First-principles data

TaW2MoB4 in Pmm2, no. 25 / r2SCAN / magnetic moment per atom: 0.00 Bohr magnetons per atom